First-principles data

| Compound | Space group | Case | Method | Result |
|---|---|---|---|---|
| Ni3Sn | P63/mmc | - | DFT (r2SCAN) | mean density of states in a window of roughly ±0.2 eV centred on E_F 0.573 states/eV per atom |
| Al₅Ir₂Co₂Rh | P4/mmm, No. 123 | on the lattice of RhCo2Ni2Al5 | optB88-vdW | net magnetization 0.04 Bohr magnetons per atom |
| BiMg | P6₃/mmc, No. 194 | - | DFT (PBEsol) | mean Fermi speed 7.165 10⁵ m/s |
| MoTaCN | R3̄m, No. 166 | - | DFT (PBEsol) | mean density of states in a window of roughly ±0.2 eV centred on E_F 0.411 states/eV per atom |